DFT results

compound; space group; method; density of electronic states g(E) within roughly 0.2 eV on either side of the Fermi level [states/eV per atom]; DOS spin polarization near E_F [%]; highest spin magnetic moment among all atomic sites [Bohr magnetons]
tetragonal FeRh4Ge3; No. 123; HSE06 hybrid DFT; 0.392; -12.81; 3.580